trigonal AgF<sub>3</sub>Li<sub>2</sub> (P-3m1, trigonal), at 1.5 GPa
functional: AM05
m<sub>e</sub>*: 1.04 m₀